crystal, space group, theory, remark, ΔH_f [eV per atom], lab value
Zr2TiAl3, P63/mmc, BEEF-vdW, doubtful: it includes the strain energy of another functional's geometry, -0.44, -
YTaN2O, Pmc21, LAK, -, -2.25, -
Mn₃Co₂Pt₃Ni₄, P4mm, PBEsol, -, -0.09, -
La₆PAs₅, C2/m, PBEsol, -, -1.54, -
discandium trisulfide, R-3c, PET-MAD-S 1.6+D3(BJ) (machine-learned potential), -, -2.28, Sc2S3 (Fddd): formation enthalpy -1171.5 kJ/mol (298 K)
AuCoF6, P-1, r2SCAN+rVV10, -, -1.66, -
LaPTe, Pnma, LDA, doubtful: it includes the strain energy of another functional's geometry, -1.24, -
Y3Au5, P-62m, PET-OMAD-S (machine-learned potential), -, -0.84, -
ordered Sc₀.₃₇₅In₀.₂₅Al₀.₃₇₅N, R3m, HSE06, -, -1.10, -
Mg₄CoRh₃Si₂, Amm2, LDA, doubtful: it includes the strain energy of another functional's geometry, -0.56, -
ordered Ga₀.₂Al₀.₈P₀.₄As₀.₆, I-4m2, PBEsol, -, -0.45, -
Pd6Ge2S, P-62m, PBEsol, -, -0.44, -
K₂TeBr₄I₂, C2/m, GAM, doubtful: it includes the strain energy of another functional's geometry, -1.00, -
GaAlSTeSe, P1, LDA, doubtful: it includes the strain energy of another functional's geometry, -0.62, -
ordered SnSe₁.₅Te₀.₅, Pmn2₁, rVV10, doubtful: it relaxed to a cell whose proportions differ from the given one's by over 8%, -0.24, -
PdNiF₂, R-3m, HSE06, doubtful: it includes the strain energy of another functional's geometry, -1.27, -